Formula	Symmetry	Method	Mean atomic volume [A^3/atom]
CaYPd4Si2P2	P4mm	r²SCAN	16.8